DFT results

In2GaAlSbAs3 [Pmm2] by DFT (LDA) → density 5.341 g/cm³, mean distance to the nearest neighbour 2.521 Å, lattice constant a 4.208 Å, lattice constant b 8.383 Å, lattice constant c 5.930 Å, mean distance from Sb to its 4 nearest neighbours 2.670 Å
ScAgS2 [R3m] by hybrid DFT (HSE06) → calculated smallest direct gap 3.063 eV
TaMo5 [Cmmm], lead-for-molybdenum substitution (next to 4 Mo and 4 Ta), 5% Pb-doped by DFT-PBE → density of states within about 0.4 eV of the Fermi level 0.611 states/eV per atom
HgMgZn4S4Se2 [Cm] by DFT (r2SCAN) → hole mass (harmonic mean over directions) 0.486 m_e, energy of mixing from HgZn5S4Se2 and HgMg5S4Se2 in the Cm structure 6.300 meV/atom